Computed values

Formula	Space group	System	Functional	Remark	Result
3C-SiC	F-43m	Mg on C's site, neutral, Mg relaxed off the site, like an interstitial beside a vacancy, 1e20 defects/cm³	HSE06 (partly with r²SCAN force constants) + T-matrix and Boltzmann transport	the same calculation in r2SCAN missed its lab check; may not be converged in the phonon mesh; from a small supercell, whose images affect the defect strongly	LTC at 300 K with the defect modelled solely by its mass difference ΔM 481 W/(m·K); κL (300 K, defect IFC perturbation only) 189 W/(m·K)
polar orthorhombic (Pca21) Hf0.75Zr0.25O2 with Ba on 3.12% of the cation sites and compensating vacancies on 1.56% of the O sites	-	stress-free, one quasi-random Hf23Zr8BaO63 cell, uniform polarization reversal with the polar and spacer layers swapping roles	DFT-LDA	not checked against measurements	reaction energy of polarization switching, E_final − E_initial, without dopant rearrangement 30.6 meV per formula unit; half the switched polarization along c 51.7 μC cm⁻²
tantalum carbide TaC	Fm-3m	hafnium diffusing by the vacancy mechanism, on the Ta sublattice, in a pair with one Ta vacancy	RPBE on r²SCAN geometries	the same calculation in r2SCAN missed its lab check	activation energy for diffusion with a frozen-in vacancy concentration 5.37 eV
substitutional Ti on the Ga site at the 180° domain wall lying in the (21-30) plane of wurtzite GaN	-	kinked IDB*, kink spacing 2½ cells, migrating by kink motion, charge state +1, one defect per 87 Å² of wall	PBEsol on r²SCAN+rVV10 geometries	not checked against measurements; uncorrected for its images' field, which can attract the wall	Ea for the wall step through the defect, easier direction 0.848 eV; activation energy of the single wall step that crosses the defect, taken in the harder direction 0.851 eV; highest overall energy barrier for domain-wall motion past the defect in the easier direction 1.287 eV; highest overall energy barrier for domain-wall motion past the defect in the harder direction 1.287 eV
transition state for diffusion of F into the Ru/Si-terminated CsCl-type RuSi(110) surface	-	between the most favorable site in the first 2.15 Å below the surface and the most favorable one 2.15–4.3 Å down, 1.4 F atoms/nm²	rev-vdW-DF2	rough, as the saddle is mainly a motion of other atoms	lower of the two F vibrational frequencies perpendicular to the path (host atoms fixed) 280 cm⁻¹; vibrational wavenumber of F in the frozen host (upper of two modes normal to the path) 626 cm⁻¹
NH3* + O* → NH2* + OH* on Pt(111)	-	-	r²SCAN+rVV10//rev-vdW-DF2	not checked against measurements	ΔE_rxn (species adsorbed separately) 0.59 eV
unsupported (0001) nanosheet of 6 cation layers taken from the wurtzite polymorph of GaN (P6_3mc)	-	2×2 supercell, 4 NH2⁻ adsorbed on the positive surface and as many H⁺ on the negative surface per 35 Å² cell	r²SCAN+rVV10	not checked against measurements; unsure, as the film's gap is nearly or fully closed in r2SCAN+rVV10; sensitive to the arrangement of H	vacuum level difference between the polar faces (positive minus negative) 3.55 eV
hydrogen interstitial close to the amorphous HfO2/amorphous Al2O3 interface	-	d = 5.8 Å from interface 1 into a-HfO2, bonding: 1 O (q = +1), 3 Hf (q = -1), EF = VBM of a-HfO2, reference: molecular H2	HSE	one site in one model; not checked against measurements	formation energy of the +1 charge state -3.44 eV
the reaction CH3OH* → CH3O* + H* on Al-terminated Ni2Al3(10-11)	-	-	r²SCAN+rVV10//rev-vdW-DF2	the same calculation in rev-vdW-DF2 missed its lab check	reaction barrier measured from the adsorbed reactant 0.35 eV; apparent activation barrier, referenced to the gas-phase reactant -0.67 eV
Si0.5Ge0.5(100) with Si–OH and Ge–H on every dimer, alternating between the two sides of the row	-	etch step (*Ge)(*GeH)(*Si)Si(OH) + HF(g) + HF(g) → (*Ge)(*Si)SiF(OH) + *GeH2 + HF(g) (HF breaking the Si-Ge dimer bond, with a second HF as the proton's relay), Si site, nearest neighbors before the step: O 1.66 Å, Si 2.36 Å, Ge 2.40 Å, Ge 2.46 Å, bond broken: 2.46 Å, cell area: 1.22 nm²	transition-state theory on RPBE//r²SCAN+rVV10	r2SCAN+rVV10 missed its lab check on barriers; a higher saddle may lie on the way; one random arrangement of the alloy	log10 k (k in s⁻¹, reaction from the adsorbed state, 25 °C) -9.5; log10 k (k in s⁻¹, reaction from the adsorbed state, 250 °C) 0.0; log10 k (k in s⁻¹, reaction from the adsorbed state, 600 °C) 5.1
C2(ads) → 2 C(ads) on RuAl(110) (Al/Ru termination)	-	-	r²SCAN+rVV10//rev-vdW-DF2	not checked against measurements; the slab's lower magnetic state isn't used	ΔE_rxn (species adsorbed separately) -0.88 eV
bare monoclinic-phase ZrO2 (-111) substrate	-	Cl atom (bonded to B) of intact adsorbed BCl3, surface coverage 0.75 nm⁻²	HSE06 ΔSCF on r²SCAN+rVV10 geometries	its lab check passed, but had no case like this	EB(Cl 2p3/2) (adsorbate-free surface E_vac = 0, calibrated to one experimental line) 204.08 eV